First-principles data

According to r²SCAN+rVV10, 5-atom Ru cluster on α-SiO2(101) (cristobalite) with a surface F density of 4.9 nm⁻² (best structure from the search, no reaction with the substrate) (remark: this method missed its lab check; rests on an intact structure that is metastable against reacting with the surface; the program warned about an electronic state) has an Eb/n relative to isolated adatoms (positive = attractive) of 2.78 eV, a dissociation energy for loss of one atom as an isolated adatom of 4.24 eV, a ΔE per atom relative to bulk metal of 3.37 eV, an Eb = (E_slab + n E_atom − E_cluster/slab)/n of 3.30 eV and a splitting energy into 3-atom + 2-atom adsorbed clusters of 5.36 eV. At the RPBE level, a 3-atom Au cluster on bare TiN(111), ending in Ti (lowest form found, unreacted with the surface) (remark: the same calculation in r2SCAN+rVV10 missed its lab check; the program warned about an electronic state; the slab's magnetism may be an artefact) shows an Eb/n relative to isolated adatoms (positive = attractive) of -0.03 eV and a dissociation energy for loss of one atom as an isolated adatom of -0.08 eV. According to PBEsol, W_2 supported on CH3-passivated Si(111), every top-layer Si atom capped by a single CH3 (best structure from the search, no reaction with the substrate) (remark: the same calculation in r2SCAN+rVV10 missed its lab check; rests on an intact structure that is metastable against reacting with the surface) has an Eb/n relative to isolated adatoms (positive = attractive) of 2.85 eV and a dissociation energy for loss of one atom as an isolated adatom of 5.70 eV.